DFT results

Formula; Space group; System; Theory; Remark; Electron effective mass m* [mₑ]
TaNbO5; Pm; +0.75% biaxial strain in the (001) plane; DFT (PBEsol); doubtful; 0.44
NaSbF6; Fm-3m; +1.6% uniaxial strain along [110], other dimensions held; RPBE; -; 0.96
InGaAlN3; P3m1; -; DFT (PBEsol); -; 0.27
Ge5SiP6; -; sheet, +1.2% biaxial strain in its plane; DFT (PBEsol); doubtful: the k-points may have missed a band edge, or a crossing of bands; 0.27
YScGaN3; P3m1; -0.75% biaxial strain in the (0001) plane; DFT (PBE); -; 0.36
ordered Ge0.3125Si0.6875; Pm; +1% biaxial strain in the (001) plane, other dimensions held; DFT (PBEsol); -; 0.27
SnGe3S4; Pm; on the lattice of SnGe3Se4; DFT (LDA); -; 0.33
In2BAl2N5; R3m; -; DFT (LDA); -; 0.22
SnSiO4; Pmn21; +1% biaxial strain in the (001) plane; vdW-DF-C09; -; 0.27
B-Ta2O5; C2/c; +2.4% biaxial strain in the (001) plane, other dimensions held; DFT (r2SCAN); doubtful; 1.32
AlNbO4; P-4m2; -; DFT (r2SCAN); doubtful; 0.75
Ba2BiTaO6; Pmm2; +1% uniaxial strain along [001]; DFT (PBE); -; 1.16
LaYGa2O6; R32; -; SCAN; -; 0.49
ordered In0.25Al0.75P0.5As0.5; R3m; -; PBE+D3; -; 0.35
Cs2KYCl6; Fm-3m; -; DFT (PBEsol); doubtful: the result may have an error that comes from the set-up or the analysis; 0.83
SrPbTi2O6; P4/mmm; -3% uniaxial strain along [001]; DFT (PBE); doubtful; 0.66